Simulation summary

* La2OSeF2 (R-3m, No. 166), (0001) surface, F-terminated, with F and La beneath, from the bulk band edges: r²SCAN ionisation energy 5.10 eV
* cesium sodium molybdenum oxide (Cs3NaMo2O8) (P-3m1, No. 164), (0001) surface, terminated by half a plane of Cs, with O beneath, from the bulk band edges: r²SCAN ionisation energy 6.70 eV
* ordered Ga0.25Al0.75N (Pm, No. 6), (001) surface, GaN-terminated, with AlN beneath, from the bulk band edges: r²SCAN ionisation energy 6.33 eV
* calcium manganese oxide (Ca2Mn3O8) (C2/m, No. 12), (31-1) surface, terminated by 2 O, with Mn beneath, from the bulk band edges: r2SCAN+U ionisation energy 6.43 eV
* xenotime-type ScAsO4, (100) surface, O-terminated, with ScAsO2 beneath, from the bulk band edges: r²SCAN ionisation energy 8.39 eV
* scandium fluoride (ScF3) (P6/mmm, No. 191), (21-30) surface, terminated by half a plane of ScF, with F beneath, from the bulk band edges: r²SCAN ionisation energy 10.58 eV
* NdTiO3 (Pnma), (010) surface, ending in half a plane of NdO over O, from the bulk band edges: r2SCAN+U (remark: 4f levels left out) ionisation energy 2.29 eV
* strontium cobalt molybdenum oxide (Sr2CoMoO6) (P-1, No. 2), (10-1) surface, terminated by half a plane of Co, with SrO2 beneath, from the bulk band edges: r2SCAN+U ionisation energy 4.59 eV
* hexagonal Li3P (P63/mmc, No. 194), (10-10) surface, terminated by half a plane of Li, with Li2P beneath, from the bulk band edges: HSE06 ionisation energy 3.28 eV
* tetragonal double perovskite Sr2ZnWO6, (100) surface, O-terminated, with O beneath, from the bulk band edges: r²SCAN ionisation energy 6.53 eV
* Cu3PSe2S2 (Pmn21), (100) surface, ending in CuPSe2 over S, from the bulk band edges: r²SCAN ionisation energy 5.59 eV
* alpha-Hf2O(PO4)2, (10-1) surface, HfO3-terminated, with O beneath, from the bulk band edges: r²SCAN ionisation energy 7.47 eV
* Sc2MoO6 (P42/mnm), (110) surface, ending in O over 2 O, from the bulk band edges: HSE06 ionisation energy 8.16 eV
* aluminum tungsten oxide (Al2WO6) (P42/mnm, No. 136), (110) surface, terminated by O (out of 3 O), with 2 O (out of 3 O) and Al4W2O6 beneath, from the bulk band edges: HSE06 ionisation energy 8.78 eV
* Cd2GeSiAs4 (I-4, No. 82), (110) surface, As-terminated, with CdSi beneath, from the bulk band edges: r2SCAN+rVV10 ionisation energy 5.12 eV
* Gd2Cu(SO4)2(TeO3)2 (P-1, No. 2), (011) surface, terminated by half a plane of O, with O, half a plane of S, O, half a plane of O and Gd beneath, from the bulk band edges: r²SCAN ionisation energy 8.61 eV